Computed values

We ran HISS on neutral antisite titanium on the hafnium sublattice (Ti_Hf) (site 2 of 4) in a sheet of Hf4TiSSe9 (30-atom cell) and found that its ionization energy is 6.45 eV. We ran GGA-PBEsol on the (010) surface plane of BeCuGaSe3 (beryllium copper gallium selenide) (Cm) (3.8 Å film) and found that its ionization energy is 5.35 eV. When a 2D form of Ta2W2O11 (tantalum tungsten oxide) (R-3m) (1 layer) is calculated with r²SCAN+D3(BJ), the ionization energy is 9.27 eV. We ran GGA-PBEsol on the (100) surface plane of RbKCaH4 (rubidium potassium calcium hydride) (I4mm) (4.4 Å film) and found that its ionization energy is 4.02 eV. We ran r²SCAN+D4 on the (100) surface plane of ferruccite (sodium tetrafluoroborate) (Cmcm) (10.2 Å film) and found that its ionization energy is 9.95 eV. When a 2D form of ordered HfS1.5Se0.5 (Pm) (2 layers) is calculated with r²SCAN+D3(BJ), the ionization energy is 6.35 eV. We ran r²SCAN on the (100) surface plane of Tl4InBr5 (thallium indium bromide) (I4/m) (10.3 Å film) and found that its ionization energy is 5.40 eV. When the (100) surface plane of Rb5H3Cl2 (C2/m) (6.2 Å film) is calculated with HSE, the ionization energy is 4.13 eV. When the (010) surface plane of RbAgH2Br4 (I222) (8.1 Å film) is calculated with HSE, the ionization energy is 7.04 eV. We ran HSE on the (110) surface of SrScCuSeTe2 (Cmcm) (4.0 Å film) and found that its ionization energy is 5.27 eV. When the (11-20) surface plane of ordered AlP0.75As0.25 (P3m1) (3.9 Å film) is calculated with MS-PBEl, the ionization energy is 5.99 eV. When a 2D form of bismuth telluride (Bi2Te3) (Pnma) (2 layers) is calculated with r²SCAN+rVV10, the ionization energy is 5.21 eV. As measured, Bi2Te3 (R-3m) has an ionisation energy of 5.3 eV (photoemission threshold).